Nd3Cu3Sb4 in I-43d; r²SCAN+rVV10; B0 82 GPa
Li3Y4AgSe2S6 in C2/m; r2SCAN meta-GGA; magnetic moment 0.00 μB per atom